DFT results

encounter complex in the gas-phase protolytic reaction of Sn(OH)Cl with H$_{2}$O yielding Sn(OH)$_{2}$ and HCl, calculated as a singlet by ωB97X-D3(BJ) => Sn-Cl distance (bond that the reaction breaks) 2.41 Å, Sn-Cl Mayer bond order (bond that the reaction breaks) 0.85, H-O distance (bond that the reaction breaks) 0.97 Å, H-O Mayer bond order (bond that the reaction breaks) 0.95, Sn-O distance (bond that the reaction forms) 2.41 Å, Sn-O Mayer bond order (bond that the reaction forms) 0.32
gas-phase ligand exchange between SnH$_{2}$Cl$_{2}$ and BH$_{3}$ to form SnH$_{3}$Cl and BH$_{2}$Cl by ωB97X-D3(BJ) => Sn-Cl distance (reacting bond in the first reactant) 2.31 Å, Sn-Cl Mayer bond order (reacting bond in the first reactant) 0.98, Hirshfeld charge on the Sn in the first reactant 0.52 e, B-H distance (reacting bond in the second reactant) 1.20 Å, B-H Mayer bond order (reacting bond in the second reactant) 0.98, Hirshfeld charge on the B in the second reactant 0.18 e